Computed values

[RPBE on rescaled r2SCAN geometries] tantalum phosphide (TaP) (I4_1md, No. 109), isolated 1.83 nm thick (100) slab, 11-layer slab (remark: functionals differ widely on its moments): largest atomic magnetic moment = 0.21 μB, lowest atomic magnetic moment (negative if opposed to the largest) = -0.03 μB, net sum of the atomic magnetic moments (per 44-atom cell) = 0.42 μB